Simulation summary

Compound & Space group & Theory & Volume [Å³ per atom] \\
\hline
ordered Hf₀.₅Zr₀.₅O₂ & Pc & DFT-r2SCAN & 12 \\